Computed values

Calculations on AuCaAs [P4/nmm] with r2SCAN meta-GGA (remark: doubtful) yield an E − E(P-6m2) of 148.8 meV/atom.

With HSE06+D3(BJ), we obtain for 2H-TaS2 (remark: doubtful: it includes the strain energy of another functional's geometry) an E − E(P-6m2) of 5.33 meV/atom.

Calculations on BiAuSr [P4/nmm] with HSE06 hybrid DFT (remark: doubtful: it includes the strain energy of another functional's geometry) yield an E − E(P-6m2) of 75.94 meV/atom.

With SCAN, we obtain for ZrTe [P63mc] an E − E(P-6m2) of 592.5 meV/atom.

Calculations on ordered Hf0.5Zr0.5N [P-6m2] (P3m1 starting geometry) with optB88-vdW (remark: doubtful: it includes the strain energy of another functional's geometry) yield an E − E(P-6m2) of -0.01 meV/atom.

Calculations on AgSrAs [P6_3/mmc] with rSCAN (remark: doubtful: it includes the strain energy of another functional's geometry) yield an E − E(P-6m2) of -49.98 meV/atom.

With DFT-LDA, we obtain for MgCdSe2 [R-3m] an E − E(P-6m2) of -38.60 meV/atom.

With HSE06 hybrid DFT, we obtain for BaAuSn [P63/mmc] (remark: doubtful: it includes the strain energy of another functional's geometry) an E − E(P-6m2) of 27.79 meV/atom.